Compound	Space group	Method	ΔH_f [eV/atom]
tetragonal Nd4SbTe3	I4/mmm, tetragonal	r²SCAN+rVV10	-1.65
rhombohedral CoFe6	R-3m, rhombohedral	DFT-r2SCAN	-0.07
tetragonal In5CdLa2	P4/mmm, tetragonal	r²SCAN+rVV10	-0.56
monoclinic Bi2Ca	C2/m, monoclinic	r²SCAN+rVV10	-0.50